A surface Si atom (bonded to 3 Si, and to Co of the adsorbate; 0.2 Å below the adsorbate-free surface's top heavy atom) beside intact adsorbed CoCp(CO)2 on clean Si(100)-p(2×2) surface with asymmetric dimers (surface coverage 0.85 nm⁻²) was studied in PBEsol ΔSCF on r2SCAN+rVV10 geometries (remark: its lab check passed, but had no case like this; partly dissociated, with a bond stretched by over 18%), where its core-level Si 2p3/2 binding energy (from the vacuum level of the adsorbate-free surface, calibrated to one measured line) equals 104.07 eV and its core-level Si 2p3/2 binding-energy shift (relative to the substrate's own line) equals -0.27 eV.
Within PBEsol ΔSCF on r2SCAN+rVV10 geometries, a Si atom (in a molecule with no bond to the surface; bonded to N and 3 C) of intact adsorbed SiMe3(NEt2) on OH-terminated α-cristobalite SiO2(101) bearing 4.9 single Si–OH groups per square nanometer (surface coverage 0.61 nm⁻²) (remark: its lab check passed, but had no case like this) is found to have a core-level Si 2p3/2 binding energy (from the vacuum level of the adsorbate-free surface, calibrated to one measured line) of 105.91 eV and a core-level Si 2p3/2 binding-energy shift (relative to the substrate's own line) of -2.49 eV.